Simulation summary

| Crystal | Symmetry | Theory | Average volume per atom [Å3/atom] |
|---|---|---|---|
| AlLa$_{3}$C | Pm$\bar{3}$m | r2SCAN+rVV10 | 28.1 |